Calculated properties

oxygen-vacancy–hydrogen complex near the interface of an amorphous ZrO2 film on amorphous Al2O3, 1.8 Å from interface 1 on the amorphous ZrO2 side by r²SCAN (remark: one site in one model; not checked against measurements) → binding energy (positive if bound) relative to a free H atom (charge +1 before and after) 3.34 eV, binding energy (positive if bound) relative to a free H atom (Fermi level at the CBM of amorphous ZrO2) 3.13 eV
O-site N with added H close to the a-Al2O3/a-In3GaZn2O8 interface, 0.1 Å from interface 1 on the amorphous In3GaZn2O8 side by HSE06 (remark: one site in one model; includes a wider rearrangement of the stack; an unsure charge correction; its depth differs with its charge; the passivant doesn't stay bonded at the defect; not checked against measurements) → binding energy (positive if bound) relative to a free H atom (charge +4 before and after) 2.86 eV, binding energy (positive if bound) relative to a free H atom (charge +3 before and after) 1.97 eV
N on C's site with added H near the interface of nitrided SiO2 on the polar faces of 4H-SiC, 1.4 Å from interface 1 into the 4H-SiC, Si-face (0001) 4H-SiC in contact with nitrided SiO2 by HSE06 (remark: one site in one model; not checked against measurements) → binding energy (positive if bound) relative to a free H atom (charge 0 before and after) 2.33 eV, binding energy (positive if bound) relative to a free H atom (charge -1 before and after) 2.02 eV, binding energy (positive if bound) relative to a free H atom (Fermi level at the CBM of 4H-SiC) 2.07 eV
•N≡Si2Ga dangling bond with an added H, near the interface of Si3N4 on polar-face GaN, GaN(0001)/a-Si3N4, Ga face, interface 1, distance 1.4 Å into a-Si3N4 by HISS (remark: one site in one model; the carrier is trapped on other atoms nearby; a lower structure may be missing; a form with H as a separate proton is probably lower; not checked against measurements) → binding energy (positive if bound) relative to a free H atom (charge 0 before and after) 4.21 eV, binding energy (positive if bound) relative to a free H atom (Fermi level at the VBM of GaN) 4.21 eV
an N dangling bond (backed by two Si and one Ga) with added H near the interface of Si3N4 on the polar faces of Al0.25Ga0.75N, 1.3 Å into the amorphous Si3N4 from interface 1, the metal face, (0001), of Al0.25Ga0.75N against Si3N4 by HSE06 (remark: one site in one model; a lower structure may be missing; not checked against measurements) → binding energy (positive if bound) relative to a free H atom (Fermi level at mid-gap of Al0.25Ga0.75N) 3.88 eV, binding energy (positive if bound) relative to a free H atom (Fermi level at the CBM of Al0.25Ga0.75N) 2.02 eV
indium dangling bond with two P neighbours and one O neighbour plus an added H atom, near an Al2O3/InP(001) (In-terminated) interface, in InP, 0.3 Å from the lower cation-terminated InP(001)/Al2O3 interface (no. 2) by HSE06 (remark: one site in one model; the defect moves or rebonds away from this site; a lower structure may be missing; not checked against measurements) → binding energy (positive if bound) relative to a free H atom (Fermi level at mid-gap of InP) 1.68 eV, binding energy (positive if bound) relative to a free H atom (Fermi level at the CBM of InP) 2.34 eV
O-site C with added H close to the a-SiO2/a-InGaZnO4 interface, 2.2 Å from interface 2 on the amorphous InGaZnO4 side by HSE06 (remark: one site in one model; includes a wider rearrangement of the stack; an unsure charge correction; the passivant doesn't stay bonded at the defect; not checked against measurements) → binding energy (positive if bound) relative to a free H atom (charge +4 before and after) 1.25 eV, binding energy (positive if bound) relative to a free H atom (Fermi level at the VBM of amorphous InGaZnO4) 5.08 eV, binding energy (positive if bound) relative to a free H atom (Fermi level at mid-gap of amorphous InGaZnO4) 3.77 eV, binding energy (positive if bound) relative to a free H atom (Fermi level at the CBM of amorphous InGaZnO4) 2.46 eV
(V_O + H) near the interface of GaN(1-100) with overlying SiO2, 0.7 Å from interface 1 on the amorphous SiO2 side by HISS (remark: one site in one model; the passivant doesn't stay bonded at the defect; its depth differs with its charge; not checked against measurements) → binding energy (positive if bound) relative to a free H atom (charge +2 before and after) 3.32 eV